According to PBE+D3(BJ), a Te substitutional on S (TeS) in hexagonal WS₂ [P6₃/mmc, hexagonal] (1 in 16) has a substitution energy E_sub of 1.51 eV.

According to MACE-MPA-0+D3(BJ) (machine-learned potential), triclinic Zr₃HfSr₂Ba₂O₁₂ [P1̄, triclinic] has an E_f of -3.51 eV per atom.